Computed values

We ran DFT-r2SCAN on the Y$_5$Ir$_4$Ni(110) surface (P4/mmm) (t$_{film}$ = 4.7 Å) (remark: doubtful) and found that its DOS near E$_F$ (about ±0.2 eV) is 0.534 states/eV per atom. We ran HISS on the TiNbMnRu(110) surface (F$\bar{4}$3m) (t$_{film}$ = 8.6 Å) (remark: doubtful: a missing or small moment may come from starting with too little spin, or none) and found that its DOS near E$_F$ (about ±0.2 eV) is 0.320 states/eV per atom. We ran r2SCAN+SOC on U$_2$PtC$_2$ (I4/mmm) and found that its DOS near E$_F$ (about ±0.2 eV) is 1.005 states/eV per atom, its maximum atom-resolved spin moment is 1.391 μB and its largest orbital moment magnitude on any atom is 0.823 μB. We ran DFT-r2SCAN on the (110) surface of BaMg3 (Fm-3m) (22.0 Å film) and found that its DOS near E$_F$ (about ±0.2 eV) is 0.676 states/eV per atom. We ran DFT (LDA) on the NaZrS$_2$(11$\bar{2}$0) surface (R$\bar{3}$m) (t$_{film}$ = 9.1 Å) and found that its DOS near E$_F$ (about ±0.2 eV) is 0.249 states/eV per atom. We ran r2SCAN+SOC on the (110) surface of ScHfP2 (I41/amd) (5.5 Å film) and found that its DOS near E$_F$ (about ±0.2 eV) is 0.407 states/eV per atom. We ran MGGAC on the MgYNi$_2$Si$_2$(11$\bar{2}$0) surface (P$\bar{3}$m1) (t$_{film}$ = 6.0 Å) and found that its DOS near E$_F$ (about ±0.2 eV) is 0.578 states/eV per atom. We ran DFT-r2SCAN on a (001) film of RhPt3In (about 8 Å thick ({110} on the underlying tetragonal axes), with Cd for the outermost In) and found that its DOS near E$_F$ (about ±0.2 eV) is 1.075 states/eV per atom. When the RhGeO$_4$(010) surface (Cmmm) (t$_{film}$ = 12.6 Å) is calculated with DFT-r2SCAN, the DOS near E$_F$ (about ±0.2 eV) is 0.490 states/eV per atom. When a film with its surfaces parallel to the (010) planes of MoRuNi (thickness ≈ 8 Å, indices referred to the ordered cell) is calculated with DFT-r2SCAN, the DOS near E$_F$ (about ±0.2 eV) is 1.032 states/eV per atom. When NiSe (R$\bar{3}$m) is calculated with DFT-r2SCAN, the DOS near E$_F$ (about ±0.2 eV) is 0.724 states/eV per atom and the Fermi-surface average of v$_F$ is 4.252 10⁵ m/s. When Ta4Mn (I4/m) is calculated with DFT-PBEsol, the DOS near E$_F$ (about ±0.2 eV) is 0.842 states/eV per atom, the arithmetic mean of the Voigt and Reuss shear moduli is 65.16 GPa, the modulus of elasticity (Hill average) is 178.1 GPa, the c$_{11}$ is 298.6 GPa, the c$_{12}$ is 176.3 GPa and the c$_{13}$ is 182.1 GPa.